r2SCAN+rVV10 run on Cs1 K1 Si2 (space group C2/c, monoclinic) finished: E_form = -0.15 eV per atom